First-principles data

BiNb6Te8 (P-3) by r²SCAN => Nb quadrupolar coupling constant C$_{Q}$ (absolute value) 21.9 MHz, highest ν$_{NQR}$(Nb) 3.41 MHz